- YPt2Si2 in P4/nmm, neutral Pt vacancy (5-fold site), 30-atom cell, from the pure elements: PBEsol (remark: doubtful) E_form 3.11 eV
- CoCu2Al3 in P4/mmm, neutral aluminum-site vacancy (next to 6 Al and 8 Cu), 24-atom cell, chemical potentials of the pure elements: MACE-MPA-0 (machine-learned potential) E_form 0.89 eV